Computed values

[r²SCAN] InGaZnO4 (amorphous, low density, 4.75 g/cm³), O atom (bonded to 2 In and 1 Ga; 3.32 Å from the defect) at an O vacancy holding two H (charge +2; as one H on metal and a hydroxyl; the missing O was bonded to 2 In, 1 Ga and 1 Zn; nearest metals Ga at 1.9 Å, In at 2.2 Å, In at 2.6 Å, Zn at 2.6 Å and Zn at 3.5 Å) (remark: such values missed their lab check; a learned potential made the glass): C_Q (e²qQ/h) of ¹⁷O = 4.65 MHz, EFG asymmetry parameter η = 0.47